First-principles data

Task: estimate the scalar-relativistic MP2 result for the isolated neutral Be–Ca diatomic system (lowest electronic state obtained, classical binary collision, repulsive part of the potential only, energy in the centre-of-mass frame) (remark: not checked against measurements; less sure, as one determinant describes the pair poorly).
Answer: momentum transfer cross-section σ_mt at a collision energy of 100 eV 1.96 Å², momentum transfer cross-section σ_mt at a collision energy of 300 eV 0.928 Å², momentum transfer cross-section σ_mt at a collision energy of 1000 eV 0.355 Å² and momentum transfer cross-section σ_mt at a collision energy of 3000 eV 0.128 Å²

Q: What does rev-vdW-DF2 give for a substitutional fluorine impurity on a host site 4.6 Å below the stepped (211) face of iridium (remark: this method missed its lab check on pure metals)?
A: The substitutional formation energy E_f (μ_F from gaseous HF minus 1/2 H2, μ_Ir from bulk solid Ir) is 4.39 eV.

Q: What does DFT-r2SCAN give for the 14 non-hydroxyl O atoms (those within 4 Å of the defect) at interstitial H (charge -1; as a hydroxyl; nearest metals In at 2.6 Å, Ga at 2.6 Å, In at 2.8 Å, In at 2.8 Å and In at 3.1 Å) in amorphous In-Ga mixed oxide with a molar In-to-Ga ratio of 3:1 (remark: not checked against measurements; a learned potential made the glass; it may ionize in a larger cell; metals trap two of the electrons, and in HSE06 such forms are almost never as stable as charge +1; includes a lasting rearrangement of the glass; without the cell's charged background, about 0.2 eV higher per unit of positive charge)?
A: The average initial-state O 1s BE shift vs. the same atoms in the defect-free cell is 0.12 eV.

Task: estimate the r2SCAN with semicore states result for an O atom (bonded to 4 In and 1 Zn at 2.11 to 2.49 Å) in amorphous In-Ga-Zn oxide (In:Ga:Zn = 3:1:2) (defect-free, quenched sample 6) (remark: such values missed their lab check; a learned potential made the glass; the sign means little, as η is near 1).
Answer: C_Q(¹⁷O) -2.09 MHz

Task: estimate the rev-vdW-DF2 on r2SCAN+rVV10 geometries result for one Nb atom on free-standing pristine monolayer 1T-ZrS2 (remark: not checked against measurements).
Answer: E_b for penetration through the sheet, from the landing site 2.22 eV

Q: What does DFT-HSE06 give for Mo-substitutional Si in freestanding ML MoSi2N4 (remark: not checked against measurements)?
A: The formation energy when neutral (from diamond-structure Si and bcc Mo) is 4.36 eV.

Q: What does DFT-PBEsol give for migration of the hydrogen interstitial in bixbyite indium sesquioxide (path: the lowest for long-range travel, charge +1) (remark: not checked against measurements)?
A: The migration energy ΔE_m is 0.67 eV, the migration volume (positive if pressure raises the barrier) is 1.6 Å³, the lowest slope of migration energy vs. tensile biaxial strain in the (001) plane among hop orientations is -52 meV/%, the biaxial strain sensitivity of the activation energy for migration, (001) plane, tension positive, signed maximum over orientations is 27 meV/%, the (∂E_m/∂ε)_min over orientations, uniaxial stress along [110], tension positive is -35 meV/% and the highest change in migration barrier per unit tensile strain over all orientations, uniaxial stress along [110] is 20 meV/%.

Task: estimate the transition-state theory on ωB97M(2)//PBE0-D3(BJ) result for the gas-phase reaction TaF4(NEt2) → TaHF4 + EtN=CHMe (remark: not checked against measurements; the saddle lies below the separated products).
Answer: log10 of the high-pressure-limit rate constant in s⁻¹ at 200 °C -6.0, log10 of the high-pressure-limit rate constant in s⁻¹ at 300 °C -2.6 and log10 of the high-pressure-limit rate constant in s⁻¹ at 400 °C -0.2

Q: What does PBE0-D3(BJ)//ωB97X-D3(BJ) give for gaseous Zn(NEt2)⁺ (triplet, cation of: (diethylamido)zinc) (remark: the singlet is spin-contaminated, so the true gap is probably about twice this; the ion is at best metastable)?
A: The relative electronic energy of the singlet (triplet = 0) is 0.06 eV.

Task: estimate the DFT-HSE06 result for titanium ad-atom on a free-standing InSe sheet one layer thick (remark: such sites, shapes and spins missed their lab check).
Answer: d(Ti–Se) to the nearest neighbour at q = -1 2.31 Å and Ti Bader charge, charge state -1 1.30 e

Q: What does rev-vdW-DF2 give for an ordered monolayer of the phosphonic acid C6H7O3P (R-PO(OH)2 → RPO3H* + ½ H2, R = phenyl) on clean Cu(100) (3.94 molecules per square nanometre, with 2 in the computational cell) (remark: this kind of calculation missed its lab check)?
A: The coating thickness t (highest atom of the surface before coating to highest atom of the monolayer, H ignored) is 7.0 Å.

Q: What does r2SCAN + harmonic transition-state theory give for an O vacancy near the interface of La-doped HfO2/SiO2 on Si(001) (1.8 Å into the amorphous HfO2 from interface 2, the first interface of SiO2 with HfO2, total charge +1, reaction: H in the O vacancy → the vacancy + H on a nearby anion) (remark: one path at one site in one model; only H's modes are counted; no tunnelling; not checked against measurements)?
A: The hydrogen/deuterium rate ratio of the forward reaction at 125 °C is 1.0 and the hydrogen/deuterium rate ratio of the forward reaction at 400 °C is 1.2.

Q: What does r2SCAN on HSE06 geometries give for a complex of a hafnium-for-silicon substitution and an interstitial hydrogen atom (Hf_{Si}–H_{i}) in alpha-quartz silicon dioxide in No. 154 (0 charge state, S = 1/2, symmetry close to C1) (remark: this charge is never the stable one)?
A: The net spin magnetization summed over all H sites is 0.79 electrons, the net spin magnetization summed over all Hf sites is 0.01 electrons, the net spin magnetization summed over all O sites is 0.19 electrons and the net spin magnetization summed over all Si sites is 0.00 electrons.

Task: estimate the DFT-r2SCAN result for an In atom (neighbours O at 2.07, 2.10, 2.12, 2.25 and 2.29 Å; nearest metal Ga at 2.92 Å; 3.22 Å from the defect) at interstitial H (charge 0; as H on metal; nearest metals In at 2.3 Å, Ga at 3.1 Å, In at 3.1 Å, Zn at 3.2 Å and In at 3.2 Å) in low-density a-InGaZnO4 (ρ = 5.24 g/cm³) (remark: a learned potential made the glass; this method's Ga and In couplings were 30 to 70% too small in two measured radicals; the isotropic part lacks core polarization; this form is never the stable one in HSE06).
Answer: A_iso(¹¹⁵In) -20.5 MHz, ¹¹⁵In A-tensor principal value (smallest by absolute value) -20.0 MHz, second-strongest principal hyperfine coupling to the indium-115 nucleus -20.3 MHz and largest-magnitude eigenvalue of the In-115 hyperfine matrix -21.2 MHz

Task: estimate the ωB97M-V//ωB97X-D3(BJ) result for the gas-phase dissociation nBuNH2⁺ → CH3CH2CH2CH2NH + H⁺ (parent molecule: butylamine) (remark: not checked against measurements).
Answer: reaction energy for dissociation at 0 K 9.08 eV

Task: estimate the ωB97M-V//ωB97X-D3(BJ) result for gaseous PH2(NEtMe) (name: (ethylmethylamino)phosphine) (remark: not checked against measurements).
Answer: vertical ionization energy 8.55 eV and first adiabatic ionization energy 7.75 eV